With SCAN+rVV10, we obtain for Mg2HfPb (space group P4/mmm) a density of electronic states g(E) within roughly 0.2 eV on either side of the Fermi level of 0.419 states/eV per atom and an average Fermi velocity of 6.390 10⁵ m/s.